At the rev-vdW-DF2 level, the band of the skeletal bend at CH bonded to two C and Ru (mixed with the antisymmetric Ru-C stretch of CH bonded to two C and Ru; the lower in wavenumber of 2 such; 2 modes per cell) at the reacting site before the step O-Ru(C5H5)* + HCOOH → O-Ru(O2CH)* + CpH (earlier: RuCp2 binds at O-H and loses Cp as CpH) on hydroxylated (101) face of α-cristobalite SiO2 with 4.9 OH nm⁻² present as single silanols (simulation cell of 1.6 nm²) (remark: not checked against measurements) shows an IR intensity per cell with the field normal to the surface of 1.6 km/mol.